Calculated properties

Within DD-PBE0 on HSE06 geometries, the Na<sub>C</sub> defect in C (Fd-3m, No. 227) (charge state -1, spin S = 1, roughly C2v local symmetry) (remark: such values missed their lab check; not corrected for spin contamination) is found to have a spin-spin contribution to the zero-field splitting D of -2775 MHz and an absolute value of the rhombic ZFS parameter E (spin-spin part) of 769 MHz. C<sub>Si</sub>–Mg<sub>Si</sub> in 4H-SiC (P6<sub>3</sub>mc, No. 186) (S = 1 defect in 4H, Q = 0, occupying Si_h and Si_k, ~C1 symmetry) was studied in HSE06 (remark: such values missed their lab check; the ground state is unsure; not corrected for spin contamination), where its spin-spin contribution to the zero-field splitting D equals 1239 MHz and its absolute value of the rhombic ZFS parameter E (spin-spin part) equals 268 MHz. N<sub>O</sub>–N<sub>O</sub> in monoclinic ZrO<sub>2</sub> (P2<sub>1</sub>/c, No. 14) (charge +2, spin 1, on the O site with 3 Zr at a mean 2.09 Å and the O site with 3 Zr at a mean 2.09 Å, about C1 symmetry) was studied in PBEsol on HSE06 geometries (remark: such values missed their lab check; the ground state is unsure; not corrected for spin contamination; values under 150 MHz may be the supercell's), where its spin-spin contribution to the zero-field splitting D equals 14205 MHz and its absolute value of the rhombic ZFS parameter E (spin-spin part) equals 74 MHz. Mg on B's site in h-BN (P63/mmc) (at the measured lattice, charge +1, spin 1, about C3v symmetry) was studied in DD-PBE0 on HSE06 geometries (remark: such values missed their lab check; not corrected for spin contamination), where its spin-spin contribution to the zero-field splitting D equals 2036 MHz and its absolute value of the rhombic ZFS parameter E (spin-spin part) equals 0.00 MHz.